First-principles data

SrZnPH (space group P4/nmm); r²SCAN; DOS effective mass md* of the conduction band 0.30 mₑ; NC (300 K) 4.2e+18 cm^-3; energy distance from the lowest conduction band to the next 0.91 eV; mh* 0.89 mₑ; valence band DOS mass 4.2 mₑ; NV (300 K) 2.2e+20 cm^-3
Rb3LiNp2Se6 (space group C2/m); r2SCAN+rVV10; DOS effective mass md* of the conduction band 18 mₑ; NC (300 K) 1.9e+21 cm^-3; gap to the next-higher conduction band in the same spin channel 0.07 eV; mh* 30 mₑ; valence band DOS mass 12 mₑ; NV (300 K) 1.1e+21 cm^-3
AcIF2 (space group P-3m1); r2SCAN+rVV10; DOS effective mass md* of the conduction band 1.8 mₑ; NC (300 K) 6.3e+19 cm^-3; energy distance from the lowest conduction band to the next 0.31 eV; mh* 2.0 mₑ; valence band DOS mass 4.3 mₑ; NV (300 K) 2.2e+20 cm^-3
Pr3Sb5O12 (space group I-43m); r²SCAN; DOS effective mass md* of the conduction band 14 mₑ; NC (300 K) 1.3e+21 cm^-3; energy distance from the lowest conduction band to the next 0.00 eV; mh* 6.0 mₑ; valence band DOS mass 11 mₑ; NV (300 K) 9.3e+20 cm^-3